Calculated properties

HSE06 predicts that a V_O–N complex (2 N in place of 2 O next to the vacancy) near the a-SiO2/a-InGaZnO4 interface in model 2 (distance from interface 2 into the amorphous InGaZnO4: 1.3 Å) (remark: one site in one model; the glass itself may hold the carrier; a nearby site is lower; a lower state of another sort isn't counted; the defect moves or rebonds away from this site; includes a wider rearrangement of the stack; an unsure charge correction; this method missed its lab check) has a +4/+3 trap level above the valence band edge of amorphous InGaZnO4 of 0.84 eV.
r2SCAN predicts that missing O atom near the interface of amorphous Al2O3 with amorphous InGaZnO4 (distance from interface 2 into the amorphous Al2O3: 1.4 Å) (remark: one site in one model; one charge is only metastable; the same calculation in HSE06 missed its lab check) has a +1/0 trap level above the valence band edge of amorphous InGaZnO4 of 1.73 eV.